Calculated properties

In2Al4N5As [Cm] was studied in DFT-r2SCAN, where its crystallographic density D_x equals 4.898 g/cc, its average nearest-neighbour interatomic distance equals 1.969 Å, its cell parameter a equals 18.00 Å, its unit-cell parameter b equals 3.355 Å, its c-axis length equals 5.417 Å and its ∠(a, c) of the conventional cell equals 90.13 deg.
Sr3In4O9 [R32] was studied in DFT-r2SCAN, where its crystallographic density D_x equals 6.130 g/cc, its average nearest-neighbour interatomic distance equals 2.211 Å, its cell parameter a equals 5.789 Å, its c-axis length equals 24.25 Å and its mean separation ⟨d⟩ between strontium and its 3 closest neighbors equals 2.495 Å.
Within DFT-r2SCAN, MnAu₂Ga [No. 225] (+1.2% axial strain in the [110] direction) is found to have a crystallographic density D_x of 13.09 g/cc, an average nearest-neighbour interatomic distance of 2.768 Å, a d_min(Au–first shell) of 2.767 Å, a d_max from Au to its first coordination shell of 2.783 Å and an average lateral strain of -0.505 %.
Within DFT-r2SCAN, ZrNi2Cu3 [P6/mmm] is found to have a crystallographic density D_x of 8.446 g/cc, an average nearest-neighbour interatomic distance of 2.453 Å, a cell parameter a of 4.738 Å, a c-axis length of 4.038 Å and a mean distance d_avg of the 8 nearest atoms from the Cu site of 2.404 Å.
Within DFT-r2SCAN, HfZr2O6 [Cm] is found to have a crystallographic density D_x of 6.186 g/cc, an average nearest-neighbour interatomic distance of 2.091 Å, a cell parameter a of 15.12 Å, a unit-cell parameter b of 3.254 Å, a c-axis length of 4.986 Å and a ∠(a, c) of the conventional cell of 90.04 deg.
RaAl₂Br₆ [No. 146] was studied in r²SCAN+D3(BJ), where its crystallographic density D_x equals 3.794 g/cc, its average nearest-neighbour interatomic distance equals 2.472 Å, its cell parameter a equals 7.115 Å, its c-axis length equals 22.74 Å and its mean separation ⟨d⟩ between aluminum and its 4 closest neighbors equals 2.408 Å.
Within DFT-PBEsol, Mn₂FeIn [No. 123] is found to have a crystallographic density D_x of 8.586 g/cc, an average nearest-neighbour interatomic distance of 2.629 Å, a cell parameter a of 3.961 Å, a c-axis length of 3.459 Å and a mean distance d_avg of the 12 nearest atoms from the In site of 2.686 Å.
HgMg₄SSe₄ [No. 160] was studied in DFT-HSE06, where its crystallographic density D_x equals 4.088 g/cc, its average nearest-neighbour interatomic distance equals 2.550 Å, its cell parameter a equals 4.206 Å, its c-axis length equals 51.37 Å and its mean distance d_avg of the 4 nearest atoms from the Mg site equals 2.558 Å.
When InSbO4 (monoclinic) is measured, the density is 6.89 g/cm³. InSbO₄ [No. 12] was studied in DFT-r2SCAN, where its crystallographic density D_x equals 5.873 g/cc, its average nearest-neighbour interatomic distance equals 1.960 Å, its cell parameter a equals 13.15 Å, its unit-cell parameter b equals 3.950 Å, its c-axis length equals 6.824 Å and its ∠(a, c) of the conventional cell equals 106.4 deg.
Within DFT-r2SCAN, hR24-WB₃ is found to have a crystallographic density D_x of 9.824 g/cc, an average nearest-neighbour interatomic distance of 1.870 Å, a cell parameter a of 5.197 Å, a c-axis length of 9.378 Å and a mean distance d_avg of the 12 nearest atoms from the W site of 2.335 Å.
Within DFT-HSE06, BaPb₃F₈ [No. 221] is found to have a crystallographic density D_x of 6.951 g/cc, an average nearest-neighbour interatomic distance of 2.594 Å, a cell parameter a of 6.015 Å and a mean separation ⟨d⟩ between lead and its 8 closest neighbors of 2.589 Å.
BaSrCo₃O₅ [No. 38] was studied in DFT-PBEsol, where its crystallographic density D_x equals 5.959 g/cc, its average nearest-neighbour interatomic distance equals 2.001 Å, its cell parameter a equals 3.803 Å, its unit-cell parameter b equals 3.764 Å, its c-axis length equals 18.75 Å and its mean distance d_avg of the 4 nearest atoms from the Co site equals 1.862 Å.
Within DFT-HSE06, Ca₂HfS₄ [No. 139] is found to have a crystallographic density D_x of 3.774 g/cc, an average nearest-neighbour interatomic distance of 2.520 Å, a cell parameter a of 4.871 Å, a c-axis length of 14.35 Å and a mean distance d_avg of the 9 nearest atoms from the Ca site of 3.246 Å.
IrCo₄ [No. 87] was studied in DFT-r2SCAN, where its crystallographic density D_x equals 12.05 g/cc, its average nearest-neighbour interatomic distance equals 2.513 Å, its cell parameter a equals 5.714 Å, its c-axis length equals 3.612 Å and its mean distance d_avg of the 12 nearest atoms from the Co site equals 2.553 Å.
Within DFT-r2SCAN, LuTi₂AlGa₃ [No. 42] is found to have a crystallographic density D_x of 6.962 g/cc, an average nearest-neighbour interatomic distance of 2.677 Å, a cell parameter a of 5.417 Å, a unit-cell parameter b of 9.480 Å, a c-axis length of 9.417 Å and a mean separation ⟨d⟩ between gallium and its 9 closest neighbors of 2.774 Å.
Within DFT-r2SCAN, NiAl4Ge [P4/mmm] is found to have a crystallographic density D_x of 3.975 g/cc, an average nearest-neighbour interatomic distance of 2.461 Å, a cell parameter a of 4.040 Å, a c-axis length of 6.122 Å and a mean distance d_avg of the 8 nearest atoms from the Ge site of 2.657 Å.